Calculated properties

At the r2SCAN+rVV10 level, a C atom (in C5H4; bonded to H and 2 C, and to 2 Mo of the surface; one of 2 alike) of the adsorbed product of the step C5H5* → C5H4* + H* (earlier: Cp is adsorbed alone) on clean Mo(110) surface (adsorbed at an areal density of 0.89/nm²) (remark: the product may have lower forms) shows a bond distance R(C–H) of 1.11 Å, a shortest C-C bond distance of 1.44 Å, a longest C–C bond length of 1.45 Å, a shortest C–Mo bond length to the surface of 2.28 Å, a maximum C–Mo bond distance to the substrate of 2.46 Å and a perpendicular height above the outermost heavy atom of the adsorbate-free substrate of 2.0 Å.

According to r2SCAN+rVV10, a C atom (in C9H17HfN2O3; bonded to H, 2 C and Hf; one of 5 alike) of the adsorbed product of the step O-Hf(C5H5)(NMe2)2* + O3 → O-Hf(C5H5)(NMe2)(NMeCH2-OOOH)* (earlier: HfCp(NMe2)3 binds at O-H and loses NMe2 as HNMe2) on hydroxylated (-111) surface of monoclinic HfO$_{2}$ with 2.3 terminal and 2.3 bridging OH groups per nm² (adsorbed at an areal density of 0.76/nm²) (remark: the product may have lower forms) has a bond distance R(C–H) of 1.07 Å, a carbon–carbon bond length of 1.41 Å, a bond distance R(C–Hf) of 2.60 Å and a perpendicular height above the outermost heavy atom of the adsorbate-free substrate of 3.1 Å.

According to r2SCAN+rVV10, a C atom (in C5H5Ru; bonded to H, 2 C and Ru; one of 5 alike) of the adsorbed product of the step RuCp2 → Ru(C5H5)* + C5H5* on Ir(111) surface with a 1/4 ML (2×2) oxygen overlayer in fcc hollow sites (adsorbed at an areal density of 0.98/nm²) (remark: the product may have lower forms) has a bond distance R(C–H) of 1.08 Å, a carbon–carbon bond length of 1.43 Å, a bond distance R(C–Ru) of 2.20 Å and a perpendicular height above the outermost heavy atom of the adsorbate-free substrate of 3.0 Å.

According to r2SCAN+rVV10, a C atom (bonded to H and 2 C) of intact adsorbed pyridine on clean Ru(0001) surface (adsorbed at an areal density of 0.99/nm²) has a bond distance R(C–H) of 1.09 Å, a shortest C-C bond distance of 1.43 Å, a longest C–C bond length of 1.44 Å and a perpendicular height above the outermost heavy atom of the adsorbate-free substrate of 2.1 Å.

According to r2SCAN+rVV10, a C atom (in C7H9Ru; bonded to 3 H and C) of the adsorbed product of the step N-H* + Ru(EtCp)2 → N-Ru(EtCp)* + EtCpH on β-Si3N4(0001) with 6.0 NH2 and 6.0 NH per nm² (coverage 0.67 per nm²) (remark: the product may have lower forms) has a bond distance R(C–H) of 1.09 Å, a carbon–carbon bond length of 1.52 Å and a perpendicular height above the outermost heavy atom of the adsorbate-free substrate of 2.6 Å.

According to r2SCAN+rVV10, a C atom (in a molecule with no bond to the surface; bonded to H and 2 C; one of 4 alike) of intact adsorbed benzotriazole on am-SiO$_{2}$ with a surface concentration of 4.1 Si-CH$_{3}$ moieties per nm² (adsorbed at an areal density of 0.69/nm²) (remark: one small patch, and a learned potential made the glass) has a bond distance R(C–H) of 1.08 Å, a shortest C-C bond distance of 1.38 Å, a longest C–C bond length of 1.41 Å and a perpendicular height above the outermost heavy atom of the adsorbate-free substrate of -0.8 Å.

According to PBEsol at r2SCAN's lattice, C on a lattice site next to interstitial H in diamond cubic Si (0 charge state, C_3v configuration) has a C–H bond length at the defect (64-site supercell, single k-point) of 1.138 Å.

At the r2SCAN+rVV10 level, a C atom (in C5H5; bonded to H and 2 C; one of 4 alike) of reacted MgCp2 (split into C5H5Mg (on O and Zn) and C5H5 (on In)) on bare a-InGaZnO$_{4}$ (adsorbed at an areal density of 0.86/nm²) (remark: one small patch, and a learned potential made the glass; other products may be lower) shows a bond distance R(C–H) of 1.08 Å, a shortest C-C bond distance of 1.37 Å, a longest C–C bond length of 1.44 Å and a perpendicular height above the outermost heavy atom of the adsorbate-free substrate of 0.9 Å.